DFT results

Formula; Symmetry; Case; Method; Result
Fr2AsCl5; I4mm, tetragonal; +0.75% biaxial strain in the (001) plane; r²SCAN; mean atomic volume 37.2 Å³/atom
Sb2CrO2Te3; I4/mmm; on the lattice of Sb2CrO2Se3; PBEsol+DMFT; "maximum long-time d-shell magnetic moment in the paramagnetic phase 3.194 μ_B; highest instantaneous on-site magnetic moment of the d electrons 3.451 μ_B"